Simulation summary

compound; symmetry; functional; bulk modulus [GPa]
Ga6CdMgBa2; C222; PBEsol; 50